tetragonal In₂SnTe₃ [I4/mmm, No. 139] by Eliashberg theory (on r²SCAN's linear response, with PBEsol's spin-orbit correction) => Sommerfeld coefficient γ (r2SCAN, SOC-corrected where applicable) 7.98 mJ/(mol K²), anisotropic Eliashberg Tc with the r2SCAN functional (incl. SOC correction, if any) 2.3 K, EPC constant λ 0.71, isotropic Eliashberg Tc 2.3 K, r2SCAN London penetration depth λL in the clean limit, including any SOC correction 58 nm, clean-limit coherence length (r2SCAN, with any SOC correction) 288 nm
rhombohedral LiMgB₃ [R3̄m, No. 166], spin-orbit: if heavy by r²SCAN with the coupling to phonons => Sommerfeld coefficient γ (r2SCAN, SOC-corrected where applicable) 4.15 mJ/(mol K²)
rhombohedral CoNi₄Zn₂Si₈ [R3̄m, No. 166], spin-orbit: if heavy by r²SCAN with the coupling to phonons => Sommerfeld coefficient γ (r2SCAN, SOC-corrected where applicable) 15.07 mJ/(mol K²)
tetragonal V₃S [I4̄2m, No. 121] by r²SCAN with the coupling to phonons => Sommerfeld coefficient γ (r2SCAN, SOC-corrected where applicable) 11.86 mJ/(mol K²)
B2 CuBe, spin-orbit: if heavy by r²SCAN with the coupling to phonons => Sommerfeld coefficient γ (r2SCAN, SOC-corrected where applicable) 1.46 mJ/(mol K²)
ScZrC2 [R-3m], spin-orbit: if heavy by r²SCAN with the coupling to phonons => Sommerfeld coefficient γ (r2SCAN, SOC-corrected where applicable) 6.47 mJ/(mol K²)
tetragonal LiSc₂O₃ [I4/mmm, No. 139], spin-orbit: if heavy by r²SCAN with the coupling to phonons => Sommerfeld coefficient γ (r2SCAN, SOC-corrected where applicable) 4.65 mJ/(mol K²)
tetragonal Zr₂Nb₂Zn [I4/mmm, No. 139], spin-orbit: if heavy by r²SCAN with the coupling to phonons => Sommerfeld coefficient γ (r2SCAN, SOC-corrected where applicable) 28.31 mJ/(mol K²)
Zr2BSe [R-3m], spin-orbit: if heavy by r²SCAN with the coupling to phonons => Sommerfeld coefficient γ (r2SCAN, SOC-corrected where applicable) 4.16 mJ/(mol K²)
rhombohedral Tc₇C [R3̄, No. 148], spin-orbit: if heavy by r²SCAN with the coupling to phonons => Sommerfeld coefficient γ (r2SCAN, SOC-corrected where applicable) 45.73 mJ/(mol K²)
monoclinic Hf₅Zr₂N₂ [C2/m, No. 12] by Eliashberg theory (on r²SCAN's linear response, with PBEsol's spin-orbit correction) => Sommerfeld coefficient γ (r2SCAN, SOC-corrected where applicable) 34.47 mJ/(mol K²), anisotropic Eliashberg Tc with the r2SCAN functional (incl. SOC correction, if any) 6.1 K, EPC constant λ 0.81, isotropic Eliashberg Tc 5.7 K, relative spread of the superconducting gap over the Fermi surface (r2SCAN, with any SOC correction) 38 %, London penetration depth λL in the clean limit 112 nm
orthorhombic Sc₄O₃ [Cmmm, No. 65], spin-orbit: if heavy by r²SCAN with the coupling to phonons => Sommerfeld coefficient γ (r2SCAN, SOC-corrected where applicable) 14.92 mJ/(mol K²)
hexagonal CaPd₅ [P6/mmm, No. 191] by r²SCAN with the coupling to phonons => Sommerfeld coefficient γ (r2SCAN, SOC-corrected where applicable) 17.67 mJ/(mol K²)